DFT results

formula & symmetry & method & remark & net magnetic moment μ [μB per atom] \\
\hline
Cu$_{3}$ZrO$_{5}$ & P6$_{3}$/mmc & r²SCAN & the magnetic order is undecided & 0.0 \\
ScMoN2 & C2/m & r²SCAN & - & 0.0 \\
CuNi9O10 & P-1 & r2SCAN+U+rVV10 & - & 0.1 \\
NbCr$_{4}$C$_{2}$N & R$\bar{3}$m & r²SCAN & - & 0.0 \\
Sr$_{3}$Al$_{3}$N$_{5}$ & P$\bar{1}$ & HSE06 & - & 0.0 \\
Co$_{3}$Si$_{5}$ & R$\bar{3}$m & r²SCAN & - & 0.0 \\
FePO$_{4}$ (ferric orthophosphate) & I4$_{1}$md & r2SCAN+U & - & 0.0 \\
Fe$_{2}$Be$_{15}$Al$_{2}$ & R$\bar{3}$m & r²SCAN & - & 0.0 \\
Mn$_{2}$InC & P6$_{3}$/mmc & r²SCAN & - & 0.0 \\
CaTaWC & Cmcm & r²SCAN & the magnetic order is undecided & 0.0 \\
NaPd$_{2}$ & Fd$\bar{3}$m & r²SCAN & - & 0.0 \\
Sr5O3 & Cmcm & r²SCAN & - & 0.0 \\
In$_{3}$AsS$_{6}$ & P2$_{1}$/m & r2SCAN+rVV10 & - & 0.0 \\
MnVO$_{4}$ & P2$_{1}$ & r2SCAN+U & - & 0.7 \\
CuSc3O5 & P-6m2 & r²SCAN & - & 0.0 \\
Te2S & Cm & r2SCAN+rVV10 & - & 0.0 \\
CaScCF & R3m & r²SCAN & - & 0.0 \\
SrMnWO$_{6}$ & Pmmm & r2SCAN+U & - & 0.0 \\
Y$_{2}$PtO$_{5}$ & Pnma & r²SCAN & - & 0.0 \\
Mg$_{2}$Ni$_{2}$H & Cmce & r²SCAN & - & 0.0 \\
Nb$_{2}$FeCo$_{2}$Sb$_{3}$ & R3m & r²SCAN & - & 0.0 \\
Fe3GaO6 & P-1 & r2SCAN+U & - & 0.0 \\
Ni2CoMoO6 & P2/c & r2SCAN+U & - & 0.0 \\
Al$_{2}$O$_{2}$(CO$_{3}$) & C2/c & r2SCAN+rVV10 & - & 0.0 \\
ScFe2Sn & I4/mmm & r²SCAN & - & 0.0 \\
MgMoCo & Imma & r²SCAN & - & 0.0 \\
In$_{2}$WO$_{5}$ & P2$_{1}$ & r²SCAN & - & 0.0 \\
MgTa & P4/mmm & r²SCAN & - & 0.0 \\
B6OS6 & P-3m1 & r2SCAN+rVV10 & - & 0.0 \\
Na2FeO3 & Cc & r2SCAN+U & - & 0.0 \\
Cu2RhTiO6 & Pnn2, no. 34 & r²SCAN & the magnetic order is undecided & 0.0 \\
Ti15MnC13 & R3m, no. 160 & PBEsol & - & 0.0 \\